First-principles data

When an isolated pair of neutral Ni and Au atoms (lowest electronic state found, head-on collision, by centre-of-mass energy) is calculated with scalar-relativistic Hartree-Fock (remark: not checked against measurements), the r_min(E = 1 eV) is 2.033 Å, the r_min(E = 3 eV) is 1.896 Å, the r_min(E = 10 eV) is 1.656 Å, the r_min(E = 30 eV) is 1.409 Å, the r_min(E = 100 eV) is 1.121 Å and the r_min(E = 300 eV) is 0.880 Å.
When gaseous InMe2(StBu) (name: (tert-butanethiolato)dimethylindium) is calculated with ωB97M-V//ωB97X-D3(BJ) (remark: not checked against measurements), the IE_v is 8.40 eV, the IP_ad is 7.84 eV, the adiabatic electron affinity EA_ad is 0.57 eV and the anion VDE is 1.43 eV.